First-principles data

At the r2SCAN+U level, Cr2Ti2O7 (Pc) shows a bulk modulus K of 209 GPa.
At the r2SCAN+rVV10 level, RaPo (Fm-3m) shows a bulk modulus K of 27 GPa.